DFT results

We ran PET-OMAD-S (machine-learned potential) on a neutral Zn interstitial in Mg2ZnS3 (Immm) (30-atom cell, from the pure elements) and found that its E_f is 2.1 eV.
We ran DFT (PBE) on the (010) surface of In₃Al₂P₃As₂ (Cm, #8) (film 4.1 angstroms in thickness) (remark: doubtful: it includes the strain energy of another functional's geometry) and found that its γ_surf is 0.5 J/m2.
When Ga₅PN₃As (Cm, #8) is calculated with PET-MAD-S 1.6 (machine-learned potential), the bulk elastic modulus is 122 GPa.
When a 2D sheet of In₂Sb₄Se₆Te₃ is calculated with DFT (PBE), the electron affinity (EA) is 4.9 eV.
When the (101̄0) surface of Ni₂Ge (P6₃/mmc, #194) (film 3.5 angstroms in thickness) is calculated with DFT (PBE), the γ_surf is 1.5 J/m2.
We ran DFT (LDA) on the (0001) surface of Li₃Ga₂ (R3̄m, #166) (film 13.8 angstroms in thickness) (remark: doubtful: it includes the strain energy of another functional's geometry) and found that its γ_surf is 2.1 J/m2.
When the (100) surface of Ga₃AsSb₂ (Imm2, #44) (film 8.6 angstroms in thickness) is calculated with DFT (PBE), the mean nearest-neighbour distance is 2.552 Å, the extent of the slab's atomic coordinates along the surface normal is 7.117 Å and the shortest nearest-neighbor distance is 2.470 Å.
We ran MACE-MPA-0 (machine-learned potential) on AgInAsCl (P3m1) and found that its bulk elastic modulus is 37 GPa.